r²SCAN run on ScCoAl in #189 finished: reflectance (λ = 450 nm) = 57 %, reflectance (λ = 550 nm) = 57 %, reflectance (λ = 633 nm) = 53 %, reflectance (λ = 650 nm) = 51 %
r²SCAN run on Hf2Rh2Ag in #127 finished: reflectance (λ = 450 nm) = 41 %, reflectance (λ = 550 nm) = 46 %, reflectance (λ = 633 nm) = 48 %, reflectance (λ = 650 nm) = 49 %
r²SCAN run on La2RuAu3Al4 in #115 finished: reflectance (λ = 450 nm) = 52 %, reflectance (λ = 550 nm) = 53 %, reflectance (λ = 633 nm) = 53 %, reflectance (λ = 650 nm) = 52 %
r²SCAN run on Ta3Mn2Rh in #123 finished: reflectance (λ = 450 nm) = 55 %, reflectance (λ = 550 nm) = 55 %, reflectance (λ = 633 nm) = 55 %, reflectance (λ = 650 nm) = 55 %